Computed values

We ran rev-vdW-DF2 on the band of the Mo-O stretch of O bonded to Mo (one mode per cell) at the reacting site after the step MoO2Cl2 → MoO2Cl* + Cl* on adsorbate-free rutile TiO₂(110) (lateral cell size 1.1 nm²) (remark: the product may have lower forms) and found that its average interatomic distance in the bonds that stretch is 1.681 Å.
We ran r2SCAN+rVV10 on the band of the antisymmetric Pt-C stretch of CH bonded to two C and Pt (mixed with the skeletal bend at CH bonded to two C and Pt; one mode per cell) at the reacting site after the step Pt(MeCp)Me3 → C9H15Pt* + H* (Pt(MeCp)Me3 dissociates at a C-H bond of the ring's methyl) on Ir(111) + 1/4 ML O (fcc hollows, 2×2) (lateral cell size 1.0 nm²) (remark: not checked against measurements; the product may have lower forms) and found that its IIR per cell (E ⊥ surface) is 0.0 km/mol.
We ran rev-vdW-DF2//r2SCAN+rVV10 on the removal of one surface atom as Nb(g) on formerly bare NbN(100) after exchanging 10.3 N per nm² for F at 3 F per N (lateral cell area of 0.78 nm²) (remark: not checked against measurements; a rebuilt layer, which a real surface needn't reach; an upper bound; the slab may be too thin) and found that its ΔE_removal at the most favorable site found, with any ligands drawn from the surface is 9.07 eV.
When C at the Σ11 (332)[1-10] symmetric tilt grain boundary in bcc W (one solute atom per 0.94 nm²) is calculated with RPBE (remark: the same calculation in r2SCAN missed its lab check), the min E_seg vs. interstitial solute in bulk W (E_seg < 0: segregation favored) is -2.59 eV.
We ran rev-vdW-DF2 on CH₃CH(CH₃)OH* → CH₃CH(CH₃)O* + H* on the Si/Ti-terminated C54-TiSi₂(131) surface (lattice parameters a < b < c) (remark: this method missed its lab check) and found that its forward activation barrier from the adsorbed reactant is 0.49 eV and its TS energy vs. gas-phase reactant is -0.99 eV.
When AlH₃(N(CH₃)₃)(a) → AlH₂(N(CH₃)₃)(a) + H(a) on Ni₂Al₃ (101̄1) with Al termination is calculated with RPBE//rev-vdW-DF2 (remark: this method puts whole depositions too far uphill), the reaction energy E_rxn, non-interacting separate adsorbates is 0.03 eV.
We ran r2SCAN on cubic ScN (space group Fm3̄m) (tensile loading in the [100] direction, uniaxial stress state) (remark: past the first instability in r2SCAN) and found that its tensile stress (true) at 20% extension is 24.1 GPa, its tensile stress (true) at 22.5% extension is 23.8 GPa and its tensile stress (true) at 25% extension is 23.3 GPa.
We ran B3LYP-D4/C-PCM on the transition state for hydrolysis of the Hf-O bond of the Hf(OH)₃-OHf(OH)₃ cluster model of HfO₂ in water (1 further explicit water, in pure water, hydrolysis; at this point: Hf-O breaks) and found that its length of the Hf–O bond to the leaving group is 3.232 Å and its imaginary frequency (absolute value) is 88 1/cm.
When a Zn atom (bonded to 4 O; 3.47 Å from the defect) at interstitial H (charge -1; as a hydroxyl; nearest metals Ga at 2.5 Å, Zn at 2.7 Å, Ga at 2.8 Å, Zn at 2.9 Å and In at 2.9 Å) in amorphous In-Ga-Zn oxide (In:Ga:Zn = 1:3:6) is calculated with LAK on r2SCAN geometries (remark: such values missed their lab check; a learned potential made the glass; metals trap two of the electrons, and in HSE06 such forms are almost never as stable as charge +1; includes a lasting rearrangement of the glass), the ⁶⁷Zn C_Q is 19.0 MHz.
When migration of the B atom deeper into Mo at its (111) surface (1.9 B nm⁻², initial state: lowest-energy site ≤ 2.15 Å deep, final state: lowest-energy site 2.15–4.3 Å deep) is calculated with rev-vdW-DF2 + harmonic transition-state theory (remark: not checked against measurements; a host atom moved far off its site), the log₁₀ rate constant (s⁻¹) at 200 °C is -10.4, the log₁₀ rate constant (s⁻¹) at 300 °C is -6.4 and the log₁₀ rate constant (s⁻¹) at 400 °C is -3.6.
When thiophene adsorbed on Si(111), with one H on each top Si atom (coverage 0.87 × 10¹⁴ cm⁻², molecular state) is calculated with r2SCAN+rVV10, the Bader net charge on the adsorbed molecule or its fragments is 0.01 e and the adsorption-induced vacuum level shift is -0.09 eV.
We ran r2SCAN on r2SCAN+rVV10 geometries on a surface Si atom (bonded to 4 Ni and Si, and to B of the adsorbate; 0.1 Å below the adsorbate-free surface's top heavy atom) beside intact adsorbed BH3 on clean NiSi(010) surface (indexed in Pnma with b as the shortest axis) (θ = 0.89 nm⁻²) (remark: the thin slab distorts; the surface is metastable, as it has a lower form) and found that its ground-state Bader charge of Si is 0.84 e and its Q_Bader of Si (final state, incl. core-hole charge) is -0.16 e.